Calculated properties

gaseous In(SH)⁻, doublet, anion of: (sulfanyl)indium
functional: ωB97X-D3(BJ)
In-S distance: 2.569 Å